Calculated properties

Crystal  Symmetry  System  Functional  Remark  Result
diamond (C)  -  substitutional Os dopant (Os_C), charge +1, spin 1/2, about D2d symmetry, nucleus: Os with 12 C at 1.83 to 2.59 Å, part of the defect and with the most spin  PBEsol on HSE06 geometries  not a gapped ground state in this method  spin-up minus spin-down electron count in the atom's Voronoi cell 0.460 electrons
α-cristobalite SiO2(101) with 4.9 single silanols per nm²  -  band of the symmetric C-H stretch of CH3 bonded to N (2 modes per cell) at the reacting site after the step O-SiMe3* + Sn(NMe2)4 → O-Sn(NMe2)3* + SiMe3(NMe2) (earlier: SiMe3(NMe2) binds at O-H and loses NMe2 as HNMe2), 1.6 nm² cell  rev-vdW-DF2  the product may have lower forms  mean length of the bonds involved in the stretch 1.107 Å
the reaction Al(N(CH3)2)2* + NiCl2* → Al(N(CH3)2)2Cl* + NiCl* on Al-terminated Ni2Al3(10-11)  -  -  optB88-vdW//rev-vdW-DF2  this method puts whole depositions too far uphill  energy change of the surface reaction, each species adsorbed on its own -0.69 eV
reaction TiCl4* → TiCl3* + Cl* on Al-terminated γ-TiAl(110) precovered with 8.8 Cl per nm²  -  slab area 1.37 × 10⁻¹⁴ cm² per cell  optB88-vdW//rev-vdW-DF2  the same calculation in rev-vdW-DF2 missed its lab check on clean surfaces' barriers; the surface itself rearranges; the layer has a lower arrangement that the search missed; the layer rearranges into a higher form than its reference, and a lower one may exist; the search may have missed a lower arrangement of the layer; may include a further rebuilding of the surface; the layer is metastable; only an estimate, as no saddle converged  ETS − EIS, with the adsorbed reactant as initial state 2.91 eV
AlP (F-43m) with C on 3.12% of the P sites (7.6×10²⁰ cm⁻³)  -  periodic array of neutral dopants, at the undoped r2SCAN lattice, no spin-orbit coupling  TASK on r²SCAN geometries  not checked against measurements  E(lowest split CBM level, doped) − E_CBM(undoped) 0.038 eV; unfolded spectral weight of the lowest component of the split conduction band minimum 66 %; E(2nd-lowest split CBM level, doped) − E_CBM(undoped) 0.138 eV; spectral weight of the second-lowest sublevel of the split CBM 33 %
amorphous In-Zn oxide (In:Zn = 1:5)  -  O atom (of a hydroxyl; neighbours Zn at 2.01 Å (which has 4 O), Zn at 2.10 Å (4 O), In at 2.15 Å (5 O); H at 0.997 Å; 1.0 Å from the defect) at interstitial H (charge +1; as a hydroxyl; nearest metals Zn at 2.4 Å, Zn at 2.4 Å, Zn at 2.5 Å, Zn at 2.6 Å and Zn at 2.7 Å)  HSE06 ΔSCF on r²SCAN geometries  a learned potential made the glass; includes a lasting rearrangement of the glass; without the cell's charged background, about 0.2 eV higher per unit of positive charge  ΔBE(O 1s) relative to the O mean in the defect-free film 1.69 eV
N diffusing outward at the Si/Ti-terminated (131) surface of TiSi2 in the C54 structure  -  axes a < b < c, the most weakly bound atom of an adsorbed layer of 5.4 N atoms/nm² (4 per cell), with the others left on the surface, from its most stable site 2.15 to 4.3 Å deep to that up to 2.15 Å deep  r²SCAN+rVV10 + harmonic transition-state theory on rescaled rev-vdW-DF2 geometries and vibrations  not checked against measurements  log₁₀ rate constant (s⁻¹) at 200 °C -1.6; log₁₀ rate constant (s⁻¹) at 300 °C 1.0; log₁₀ rate constant (s⁻¹) at 400 °C 2.8
pristine bixbyite-type In2O3(111)  -  surface In atom (bonded to 5 O, and to F of the adsorbate; 1.2 Å below the adsorbate-free surface's top heavy atom; one of 4 alike) beside reacted ClF3 (split into ClF2 (on In and O) and F (on In)), θ = 0.56 nm⁻²  r²SCAN ΔSCF on r²SCAN+rVV10 geometries  its lab check passed, but had no case like this; its calibration, in a metal, may not carry over; other products may be lower  In 3d5/2 binding energy (referenced to the vacuum level of the adsorbate-free surface, calibrated to one measured line) 449.48 eV
a free-standing (101) film of 5 cation layers cut from tetragonal (P42/nmc) Hf0.5Zr0.5O2  -  indexed on a 3.6 × 3.6 × 5.2 Å cell, Hf and Zr in alternate planes, with 2 H2O taken up on each face per 45 Å² cell  r²SCAN+rVV10  this method missed its lab check; the bare film is only metastable; it may have no barrier to the lower form; only metastable  reaction energy per H2O taken up by the bare film (negative if exothermic) -1.518 eV
baddeleyite (O2Zr)  -  Mg–Sc complex (Mg_Zr–Sc_Zr), lowest-energy structure taken separately for each charge  DFT-r2SCAN  the pair may not be bound; its two charges lie on unlike sites or axes; not checked against measurements  transition level ε(-/3-) measured from the VBM 0.83 eV; linear pressure coefficient of ε(-1/-3) − E_VBM 11 meV/GPa; pressure coefficient of EC − ε(-1/-3) -10 meV/GPa
amorphous oxide with a metal composition of In:Ga:Zn = 2:3:1  -  Ga atom (bonded to 4 O; 2.96 Å from the defect) at interstitial H (charge -1; as a hydroxyl; nearest metals In at 2.6 Å, Ga at 2.8 Å, In at 2.9 Å, Ga at 3.0 Å and In at 3.1 Å)  HSE06 on r²SCAN geometries  such values missed their lab check; a learned potential made the glass; metals trap two of the electrons, and in HSE06 such forms are almost never as stable as charge +1; includes a lasting rearrangement of the glass  C_Q(⁷¹Ga) 20.0 MHz
aqueous cleavage of the Si-Si bond of SiF2-Si on an edge of a ten-atom cage cut from silicon and capped with H, as on a (100) face (a cluster model of silicon) by acid hydrolysis with H3O⁺  -  3 additional explicit H₂O, etchant at 1 mol L⁻¹, alternative pathway (associative) rather than the lowest found  ωB97M-V/SMD//B3LYP-D4  this method missed its lab check; rough, as a constrained structure stands in for a saddle; probably too high, as the hydronium must stay beside the bond  Gibbs energy of activation at 25 °C taken as the largest increase from the reactants or any preceding minimum 134.1 kJ/mol
transition state on the gas-phase abstraction pathway from Hf(CH3O)4 + O to Hf(CH3O)3(HCHO) + OH  -  S = 1 pathway  ωB97X-D3(BJ)  -  imaginary frequency ν‡ (absolute value) 357 cm⁻¹; additional inter-reactant Hf–O bond distance 2.48 Å; Mayer bond order for the additional inter-reactant Hf-O bond 0.20; sum of Hirshfeld atomic charges Σq over the fragment from reactant 1 -0.03 e; net spin population (α − β) on the first reactant moiety 0.35
diamond-cubic Ge  #227  N–Sn complex (N_Ge–Sn_Ge), lowest-energy structure taken separately for each charge  DD-r²SCAN  -  P_min (q = 0), lowest principal value of the elastic dipole tensor Pij (P > 0 for expansion) -5.8 eV; intermediate eigenvalue of the elastic dipole tensor in charge state 0 (positive for lattice expansion) -5.2 eV; largest principal value of the elastic dipole tensor in charge state 0 (positive for lattice expansion) -5.2 eV
the reaction CH3CHCH3* → CH3CHCH2* + H* on Si/Ti-terminated Ti5Si3(0001)  -  -  harmonic transition-state theory on rev-vdW-DF2  this method missed its lab check on barriers; the program warned about an electronic state; the barrier may be too low, as DFT didn't follow the whole path  log10 of the rate constant of the forward reaction in s⁻¹ at 200 °C 5.5; log10 of the rate constant of the forward reaction in s⁻¹ at 300 °C 6.8; log10 of the rate constant of the forward reaction in s⁻¹ at 400 °C 7.7; log10 of the reverse rate constant in s⁻¹ at 300 °C, per site at unit coverages -1.6
magnesium at the coherent interface between copper (111) and bilayer hexagonal BN  -  one impurity atom per 0.66 nm², near-coincidence match of 1:1 surface cells, in-plane rotation 0°, misfit accommodated by straining BN 0.7% and 0.7%  r²SCAN+rVV10  the same calculation in r2SCAN missed its lab check; an idealized interface, with no sites tried inside the BN; includes a transfer of charge that parted faces wouldn't have  free-surface minus interface segregation energy per solute atom (Rice-Wang, negative = embrittling), with the solute on the BN fracture surface 2.11 eV; change in ideal work of separation per unit area on solute segregation, solute remaining on the BN surface 0.51 J m⁻²
Mo  #229  ordered alloy with Ag substituting for 1 of 16 Mo atoms, Mo15Ag (Pm-3m), neutral cell, [100] uniaxial tension with lateral and shear stresses relaxed  RPBE  -  σ_true at 12.5% tensile strain 19.6 GPa; σ_true at 15% tensile strain 18.4 GPa
amorphous In-Ga-Zn oxide (In:Ga:Zn = 3:2:1)  -  13 O atoms (those within 4 Å of the defect) at an O vacancy holding one H (charge -1; as H on metal; the missing O was bonded to 4 In; nearest metals In at 1.9 Å, In at 2.1 Å, In at 2.4 Å, In at 2.9 Å and Ga at 3.5 Å)  DFT-r2SCAN  not checked against measurements; a learned potential made the glass; it may ionize in a larger cell; metals trap two of the electrons, and in HSE06 such forms are almost never as stable as charge +1; without the cell's charged background, about 0.2 eV higher per unit of positive charge  mean initial-state O 1s core-level shift (CLS) in binding energy vs. the same atoms without the defect -0.07 eV
fcc Pt  -  Pd–vacancy complex (Pd_Pt–V_Pt), in the energetically most favorable arrangement on its migration route  RPBE  a rival form or path lies close; the same calculation in PBEsol missed its lab check  relaxation volume -7.3 Å^3
baddeleyite-type HfO2  -  Al–Si complex (Al_Hf–Si_Hf), charge 0, spin 1/2, about C1 symmetry, nucleus: O with 1 Si at 1.66 Å and 2 Hf at 2.19 to 2.71 Å, 2.13 Å from the atom with the most spin  r²SCAN on HSE06 geometries  a lower, rearranged state exists; in a test radical the isotropic part was over 25% off the all-electron value  ¹⁷O hyperfine coupling (Axx + Ayy + Azz)/3 -82.7 MHz; uniaxial hyperfine constant b of the oxygen-17 nucleus (A∥ = a + 2b) -59.8 MHz
polar Pca2₁ HfO2 with cation-site Y and anion-site H fractions of 6.25% and 3.12% respectively  -  zero stress, one Hf30Y2O62H2 SQS supercell, coherent switching path through the t-phase  DFT-PBEsol  the same calculation in r2SCAN+rVV10 missed its lab check; real films switch at far lower fields  intrinsic coercive field from max. dE/dP along the path, forward switching 15.9 MV/cm; Ec,int from the path's maximum slope, backward direction 14.1 MV/cm
V_Si near the interface of Hf0.5Zr0.5O2/SiO2 on Si(001)  -  1.7 Å into the Si from interface 1, upper (001) face of Si against SiO2, site bonded to 4 Si, EF at the Si VBM, vs. Si  DFT-HSE06  one site in one model; the defect moves or rebonds away from this site; not checked against measurements  formation energy, charge state +2 3.18 eV
gaseous B2H6  -  name: diborane  G0W0@ωB97X-D3(BJ)//ωB97X-D3(BJ)  -  binding energy of occupied level 1 counted down from the HOMO, degenerate levels counted once 12.4 eV; binding energy of occupied level 2 counted down from the HOMO, degenerate levels counted once 13.6 eV; binding energy of occupied level 3 counted down from the HOMO, degenerate levels counted once 14.1 eV; binding energy of occupied level 4 counted down from the HOMO, degenerate levels counted once 14.9 eV; binding energy of occupied level 5 counted down from the HOMO, degenerate levels counted once 16.3 eV
first transition state in the aqueous cleavage of the Si-Ge bond of SiH2-Ge on an edge of a ten-atom cage cut from silicon and capped with H, as on a (100) face, with Si elsewhere (a cluster model of SiGe) by HF  -  3 further explicit waters, etchant at 1 mol/L, associative path; at this point: Si-F forms and H transfer  ωB97M-V/SMD//B3LYP-D4  -  Wiberg bond index (WBI) for the Si-Ge bond to the departing group 0.59; intrinsic atomic orbital partial charge on the central silicon atom 0.73 e; IAO partial charge of the leaving germanium atom -0.29 e; WBI of the forming Si–F bond 0.40
SiH3SiH2 on the (10-15) face of ruthenium precovered by N,N′-dimethylacetamidinate at 2.4 per nm²  -  1.69 nm² cell, Me-amd: N,N'-dimethylacetamidinate  RPBE//rev-vdW-DF2  the same calculation in rev-vdW-DF2 missed its lab check on clean surfaces; an adsorbate has partly split; an adsorbed state may be short-lived  formation energy (reference species: SiH4(g), H2(g)) -1.32 eV
La,Mo-codoped polar orthorhombic ZrO2 (Pca2₁) with 12.5% La and 6.25% Mo on the cation sites  -  zero pressure, single Zr26La4Mo2O64 SQS realization, uniform (no nucleation or domain walls) switching via Pbcm with through-plane O displacement past the cations  DFT-r2SCAN  not checked against measurements  energy barrier for polarization reversal 157.3 meV per formula unit; energy of the switched state relative to the initial state, with the dopant sites unchanged -0.6 meV per formula unit; ½ΔP on switching, c-axis component 77.0 μC cm⁻²
interstitial H near the SiO2/Si(111) interface  -  distance to interface 1 = 5.2 Å, in a-SiO2, CN(H) = 1 at q = +1, CN(H) = 1 at q = -1  DFT-HSE06  one site in one model; its rebonding leaves an atom further out short of a bond; the defect moves or rebonds away from this site; this method missed its lab check  total mass-weighted displacement, 0/-1 2.8 amu^½ Å
the gas-phase abstraction Cu(P(CH3)3)(acac) + NH2 → Cu(CH3C(O)CHC(CH2)O)(P(CH3)3) + NH3  -  acac: acetylacetonate  ωB97X-D3(BJ)  -  reaction entropy ΔSr (298 K, 1 bar) 0.0 J/(mol K); zero-point energy difference (products minus reactants) 4.8 kJ/mol
hydroxylated rutile SnO2(110) (4.7 terminal OH nm⁻², 4.7 bridging OH nm⁻²)  -  reaction OH* + N2H4 → NHNH2* + H2O (surface group's replacement), slab model with a 1.29 nm² lateral cell  r²SCAN+rVV10  other bonds change too; sensitive to the slab's thickness  ZPE(separated products) − ZPE(separated reactants) 0.02 eV
one He atom on free-standing monolayer 1H-WS2 with a vacancy of one W and three of its S neighbours (cut from the upper face)  -  -  r²SCAN+rVV10  r2SCAN+rVV10 missed its lab check on the few such cases measured; the defect has reconstructed, with an atom moved to another site  transition-state energy ETS for crossing the membrane, relative to the free gas 1.96 eV; adsorption energy in the physisorption well on the upper side, negative if bound -0.013 eV; adsorption energy (in its physisorption well on the way out below, negative if bound) -0.022 eV; barrier to pass through the sheet from the upper-side physisorption well 1.97 eV
a Ga dangling bond (backed by two As and one O) near the interface of Al2O3 on cation-terminated In0.5Ga0.5As(001)  -  0.5 Å into the In0.5Ga0.5As from interface 1, the upper cation-terminated (001) face of In0.5Ga0.5As against Al2O3, total charge 0, reaction: Ga• + HF → Ga-F + H  DFT-r2SCAN  one path at one site in one model; the released atom ends up bonded, not free; an end point may not be fully relaxed; more than one step, with one saddle converged; the path dips below its start; the reactants have a lower arrangement; only H's modes are counted; not checked against measurements  zero-point vibrational energy (ZPVE) correction to the forward barrier height, with H -0.210 eV; zero-point energy contribution to the forward reaction barrier for deuterium -0.149 eV; zero-point shift of the backward barrier, protium -0.116 eV; change in reverse barrier height due to zero-point energy, D case -0.082 eV; reaction ZPE change, products minus reactants, with ¹H -0.094 eV; reaction ZPE change, products minus reactants, with D -0.067 eV
α-Al2O3  #167  C–Zn complex (C_Al–Zn_Al), C1 geometry, q = +1  RPBE at r²SCAN's lattice  -  ⟨d(C–O)⟩ over 3 O neighbors of the defect C 1.304 Å